Calculated properties

## CdTiTeO6 (space group P312)
HSE06 hybrid DFT results
enthalpy of formation: -1.77 eV atom⁻¹

## ordered W0.125Mo0.875F6 (space group Immm)
HSE06+D3 results
enthalpy of formation: -2.48 eV atom⁻¹